{"formula": "clean (10-10) surface of GaN", "case": "surface N atom (bonded to 3 Ga, and to C of the adsorbate; 0.1 Å above the adsorbate-free surface's top heavy atom) beside reacted hexafluoroacetylacetone (enol) (split into C5HF6O2 (on Ga and N) and H (on N)), adsorbed at a surface density of 1.01 × 10¹⁴ per cm²", "xc": "r2SCAN+rVV10", "remark": "other products may be lower", "N–Ga bond length [angstrom]": 1.98, "substrate–adsorbate bond distance d(N–C) [angstrom]": 1.53}